Calculations on cubic U3SrTl4O12 (Im-3m) with r2SCAN yield a splitting of the top two valence bands of 0.00 eV.